DFT results

Ba4Ca4ZnCd3 [Cm]
functional: PBEsol
heat of formation: -0.17 eV atom⁻¹

Mg3Y3Ir2Au [P-62m]
functional: r²SCAN
heat of formation: -0.75 eV atom⁻¹